Simulation summary

With PBEsol, we obtain for the (100) surface of Mn3Al2B2 (space group Cmmm) (7.1 Å film) (remark: doubtful) a magnetic moment of 0.65 Bohr magnetons per atom.